First-principles data

[r²SCAN+rVV10, against HSE06's band edges] In₄Se₃S (space group P6₃mc), P_S center: distance of the deepest charge transition level from the closer band edge = 0.17 eV, dopant acceptor ionisation energy from the valence-band edge = 0.17 eV
[r²SCAN+rVV10, against HSE06's band edges] HgBe₂Te₃ (space group Cmc2₁), Hᵢ center: distance of the deepest charge transition level from the closer band edge = 0.89 eV, donor energy level below the bottom of the conduction band = 1.15 eV, acceptor ionization energy = 0.89 eV, formation energy of H_i⁺ at the VBM = 1.20 eV
[r²SCAN, against HSE06's band edges] CuZnAl2GeSi2BN8 (space group P2), Fe on Al's site: distance of the deepest charge transition level from the closer band edge = 1.39 eV, acceptor ionization energy = 2.24 eV
[r²SCAN, against HSE06's band edges] Cu₇GaAl₆O₁₄ (space group P6₃/m), N_O center: distance of the deepest charge transition level from the closer band edge = 0.73 eV, acceptor ionization energy = 0.73 eV, classical capture barrier height in the configuration coordinate diagram = 7.84 eV, acceptor-related emission peak energy = 2.43 eV
[r²SCAN, against HSE06's band edges] MgZnO2 (space group Pmc21), Li on Mg's site: distance of the deepest charge transition level from the closer band edge = 1.21 eV, acceptor ionization energy = 1.21 eV, classical capture barrier height in the configuration coordinate diagram = 1.00 eV, acceptor-related emission peak energy = 1.82 eV
[r²SCAN+rVV10, against HSE06's band edges] HfZr₃Sn₄O₁₂ (space group Pc), N_O center: distance of the deepest charge transition level from the closer band edge = 0.17 eV, dopant acceptor ionisation energy from the valence-band edge = 0.17 eV
[r²SCAN+rVV10, against HSE06's band edges] InAlSi₂Se₄S₂ (space group C2), Hᵢ center: distance of the deepest charge transition level from the closer band edge = 0.84 eV, donor energy level below the bottom of the conduction band = 0.84 eV, acceptor ionization energy = 1.22 eV, formation energy of H_i⁺ at the VBM = 0.31 eV
[r²SCAN+rVV10, against HSE06's band edges] Zn₂SnSiN₄ (space group Pna2₁), Al_Si center: distance of the deepest charge transition level from the closer band edge = 0.41 eV, ionisation energy of the Al acceptor (EA − E_VBM) = 0.41 eV